monoclinic ZrO2 (space group P21/c), Pt on Zr's site, net spin 1 μB at charge -1 and 0 μB at charge -2, in a metastable form at charge -2 by HISS (remark: one charge is never the lowest (negative U); the host also self-traps holes; such values missed their lab check) → photon energy of vertical emission on hole capture at charge -2, if radiative 3.11 eV, vertical hole photoionization energy of the defect in charge state -1 5.70 eV
O-vacancy–2H complex near the interface of a SiO<sub>2</sub> overlayer on the polar Al<sub>0.25</sub>Ga<sub>0.75</sub>N faces, 1.0 Å into a-SiO<sub>2</sub> from interface 1, where SiO<sub>2</sub> meets the metal-polar (0001) face of Al<sub>0.25</sub>Ga<sub>0.75</sub>N by r²SCAN (remark: one site in one model; this method missed its lab check) → r(O-H) at charge +2 0.975 Å, harmonic-approximation O-H stretch wavenumber ν̃ at q = +2 3621 1/cm, anharmonic O-H stretch wavenumber, charge state +2 3439 1/cm, harmonic O–²H stretching frequency, charge state +2 2636 1/cm, anharmonic O-D stretch wavenumber at charge state +2 2539 1/cm
the reaction Ir(MeCp)(cod)* → Ir(cod)* + (MeCp)* on Ir(211) precovered with 7.7 O per nm², 1.82 nm² cell, cod: 1,5-cyclooctadiene by r2SCAN+rVV10//rev-vdW-DF2 (remark: the same calculation in rev-vdW-DF2 missed its lab check on clean surfaces' barriers; it binds differently on the clean surface; the top lies below the separated reactants or products) → transition-state energy relative to that on the clean surface, both referenced to the gas phase 1.90 eV
cubic ordered AlSb<sub>0.75</sub>As<sub>0.25</sub> (space group P-43m, #215), Ca incorporated on the Al sublattice, ordered alloy by G₀W₀@r2SCAN + r2SCAN+rVV10 relaxation energies (remark: not converged with the cell's size; spin-orbit coupling matters here, and is left out; not checked against measurements) → acceptor ionization energy (0/-1) 0.24 eV
hexagonal BN, C incorporated on the B sublattice, total magnetic moment 1 μB for q = 0 and 0 μB for q = -1 by HSE06 → ΔQ (0/-1) 1.74 amu^½ Å, largest atom displacement on changing charge state, 0/-1 0.36 Å
an O vacancy near the interface of amorphous HfO2 on amorphous Al2O3, 0.9 Å into the amorphous HfO2 from interface 1 by HISS (remark: one site in one model; a metastable level in HSE06; a nearby site is lower; a lower state of another sort isn't counted; the same calculation in HSE06 missed its lab check) → (+1/0) charge transition level above the a-HfO<sub>2</sub> VBM 3.80 eV
ZnO (space group P63mc) doped with 1.2×10²¹ cm⁻³ Ge (2.78% of the Zn sublattice), periodic doping, neutral charge state, lattice vectors held at pristine r2SCAN values, 3m symmetry at the dopant, SOC off by LAK on r2SCAN geometries (remark: the same calculation in HSE06 missed its lab check; another form is close in energy, and other methods may prefer it) → m*<sub>opt</sub> (electrons) 0.568 m_0, plasma energy E<sub>p</sub> without background dielectric screening 2.39 eV
4H-SiC (space group P63mc), C on Si's site next to F on C's site, on the hexagonal site of Si and the quasi-cubic site of C, net spin 1 μB at charge 0 and 0 μB at charge -1 by HSE06 (remark: such barriers missed their lab check, and real ones can be far lower) → classical e⁻ capture barrier (CCD curve crossing, q<sub>initial</sub> = 0) 0.02 eV, Marcus electron-capture barrier, q = 0 0.03 eV
hexagonal AlN (space group P6<sub>3</sub>mc, #186), (0001) facet, wurtzite phase, slab thickness 19.9 Å, stepped cut, in-plane cell vectors of 6.21 and 6.21 Å at 60° to each other, Al at a depth of 2.41 Å from the outermost atom on one face by r²SCAN (remark: may depend on the slab's thickness) → Bader effective charge Q 2.41 e, closest Al-N contact 1.811 Å
interstitial O in amorphous InGaZnO4 of low density (4.75 g/cm³), at a site where it rests at charge 0 as a peroxide ion, with O bonded to Ga at 1.90 Å, In at 2.28 Å, and O bonded to Zn at 2.15 Å, In at 2.25 Å, In at 2.26 Å by DD-PBE0 (remark: a learned potential made the glass; not checked against measurements, and a related check on crystals missed; a single hole may be bound too weakly; one site in one model; includes a lasting rearrangement of the glass; a lower form of another sort isn't counted) → effective correlation energy U -1.29 eV
zinc-blende GaP (space group F-43m), Te on P's site next to a vacancy of Ga, charge -1, spin 1/2, about Cs symmetry, nucleus: Ga with 4 P at 2.33 to 2.39 Å, 5.88 Å from the atom with the most spin, mean of 2 alike by r2SCAN on HSE06 geometries (remark: the isotropic part lacks core polarization; in a test radical the isotropic part was over 25% off the all-electron value) → A<sub>iso</sub>(⁶⁹Ga) 20.6 MHz, ⁶⁹Ga anisotropic hyperfine parameter b (A∥ = a + 2b) 3.89 MHz
amorphous oxide with a metal composition of In:Ga:Zn = 2:1:1, O atom (neighbours Ga at 1.84 Å (which has 5 O), In at 2.11 Å (6 O), In at 2.30 Å (6 O), In at 2.39 Å (5 O); 2.74 Å from the defect) at interstitial H (charge -1; as H on metal; nearest metals In at 1.8 Å, Ga at 1.9 Å, Ga at 2.7 Å, Ga at 3.2 Å and In at 3.2 Å) by HSE06 ΔSCF on r2SCAN geometries (remark: not checked against measurements; a learned potential made the glass; the structure isn't a minimum in HSE06; usually not the lowest form at this charge; includes a lasting rearrangement of the glass; without the cell's charged background, about 0.2 eV higher per unit of positive charge) → O 1s core-level binding energy shift relative to the O average in the defect-free film -0.27 eV